[transition-state theory on optB88-vdW//r2SCAN+rVV10] clean W(110) surface, (cyclopentadienyl)tris(dimethylamido)hafnium adsorbed on a full inhibitor layer of 2,2,6,6-tetramethyl-3,5-heptanedione (enol) (bound by Hthd → C11H19O2* + ½ H2; 1.3 per nm²), less one molecule per cell,, lateral cell area: 1.48 nm² (remark: not checked against measurements; with estimated vibrations): activation energy of non-dissociative desorption at 250 °C (Arrhenius) = 2.36 eV, log10 of the first-order rate constant for molecular desorption in s⁻¹ at 150 °C = -4.1, log10 of the first-order rate constant for molecular desorption in s⁻¹ at 250 °C = 1.3, log10 of the first-order rate constant for molecular desorption in s⁻¹ at 350 °C = 4.9